crystal, symmetry, theory, minimum optical phonon frequency ω_min at the Γ point (imaginary modes negative) [cm^-1]
Ti3InN4, Pm-3m, DFT-PBE, 125.4